{"compound": "W3Re", "space_group": "Immm", "method": "LDA", "remark": "doubtful: it includes the strain energy of another functional's geometry", "formation energy per atom [eV per atom]": 0.06}
{"compound": "AuSn2", "space_group": "#61", "system": "tin-site antimony (Sb_{Sn}) (site 1 of 2), substituted fraction x = 1/16", "method": "r²SCAN", "remark": "doubtful: the average over energy may be far from the value at the Fermi level itself, and can even change the other way", "density of states within about 0.4 eV of the Fermi energy [states/eV per atom]": 0.305}